First-principles data

Pb₅S₄Se (R3̄m), (112̄0) surface plane, 8.4 Å film | DFT (PBE) | ionization potential: 4.58 eV